Simulation summary

Within r2SCAN+U, AgGaV₂O₇ (P-1, triclinic) is found to have a cell volume per atom of 12.6 A^3/atom. Within DFT-r2SCAN, Th₅PSe₄ (I4/mmm, tetragonal) is found to have a mass per unit volume of 9.61 g/cm³, an energy relative to competing phases of 19 meV per atom, a crystal binding energy relative to isolated atoms of 6.06 eV/atom and a density of states at the Fermi level of 0.65 per eV per atom. Within DFT-r2SCAN, Ru₆₃Sb (Fmm2, orthorhombic) is found to have a bulk modulus B of 333 GPa. Within DFT-r2SCAN, ErNi₂B (Pnma, orthorhombic) is found to have a shear modulus of elasticity of 56 GPa and a tensile modulus of 150 GPa. ScTa₄C₅ (R-3m, rhombohedral) was studied in DFT-r2SCAN, where its net magnetization equals 0.00 Bohr magnetons per atom. Within DFT-r2SCAN, an Al₃₁Si(111) slab (Pm-3m, cubic) is found to have a γ_surf of 0.91 J/m². Within a fit to the RPA's screening (on r2SCAN's bands), double perovskite tricalcium tungstate is found to have a reciprocal screening length of 1.41 Å⁻¹. Within DFT-PBEsol, Mo3Re2C (P4132) (compare: mixture) is found to have a volume calculated with the PBEsol functional of 13.48 A^3/atom and a PBEsol formation enthalpy ΔH_f at 0 K of -0.023 eV/atom. Sc₅Ni₄Ge₆ (Immm, orthorhombic) was studied in DFT-r2SCAN, where its elongation of the Wulff shape equals 1.2, its flatness of the Wulff construction equals 1.02, its percentage of total facet area from the dominant form in the equilibrium morphology equals 28 %, its average surface energy of the equilibrium crystal shape equals 1.465 J/m², its ΔE_f (5 nm particle) equals -0.606 eV/atom and its sphericity of the equilibrium crystal shape equals 0.95. Within DFT-r2SCAN, CaAg₆Ga₂ (P4/mmm, tetragonal) is found to have a mass per unit volume of 8.03 g/cm³, an energy relative to competing phases of 35 meV per atom, a crystal binding energy relative to isolated atoms of 2.94 eV/atom and a density of states at the Fermi level of 0.33 per eV per atom. Mgᵢ in Ba₂Y₂O₅ (C2/m, monoclinic) was studied in r2SCAN, against HSE06's band edges, where its donor level below the CBM equals 0.05 eV. The (111) surface of Co2AlB2 (Cmmm) was studied in RPBE, where its nitrogen adsorption energy calculated with the RPBE functional equals -0.62 eV. Fe₈(AsO₄)(PO₄)₇ (P1, triclinic) was studied in r2SCAN+U, where its formation enthalpy equals -2.08 eV/atom. BiCdO3 (R3) was studied in DD-RSH-CAM with spin-orbit coupling, where its calculated electronic band gap equals 2.34 eV. wurtzite gallium mononitride was studied in DD-r2SCANH with spin-orbit coupling, where its E_g^dir − E_g (DD-r2SCANH) equals 0.00 eV. Within r2SCAN+rVV10, the (0001) surface of HfSi6Te8 (R-3) is found to have a valence band maximum below the vacuum level of 4.69 eV. Within DFT-PBEsol, a Cu₂ZrSn(11-20) slab (P6₃/mmc, hexagonal) is found to have a γ_surf of 1.51 J/m². Within DFT-r2SCAN, a cubic Laves phase YRh₂(311) slab (remark: on (311), next to Rh and Y) is found to have a r2SCAN final-state (FS) energy of H₂ split into neighbouring adsorbates of -1.83 eV. Within DFT-r2SCAN, Mg₁₀Zn₃Ga₃ (P-62m, hexagonal) is found to have a calculated electronic band gap of 0.00 eV. Sr₂Ni₉Ga (Cmmm, orthorhombic) was studied in DFT-r2SCAN, where its mass per unit volume equals 7.43 g/cm³, its energy relative to competing phases equals 51 meV per atom, its crystal binding energy relative to isolated atoms equals 4.10 eV/atom and its density of states at the Fermi level equals 0.75 per eV per atom. Within DFT-r2SCAN, the (110) surface of InGaN2 (Pna21) is found to have a γ_surf of 1.70 J/m². NaYI₄ (P2/m, monoclinic) was studied in DFT-HSE06, where its calculated electronic band gap equals 3.36 eV. Within r2SCAN+rVV10, AgInSeS (I2₁2₁2₁, orthorhombic) is found to have a mass per unit volume of 5.37 g/cm³, an energy relative to competing phases of 5 meV per atom and a crystal binding energy relative to isolated atoms of 3.42 eV/atom. Within DFT-r2SCAN, interstitial Be in Ti2V3C4 (C2/m) is found to have a single-atom beryllium binding energy in the host of -2.10 eV, a ΔV_rel(Be_i) of 6.9 Å3 and a difference in total cell magnetic moment (with minus without one interstitial Be atom) of 0.00 Bohr magnetons.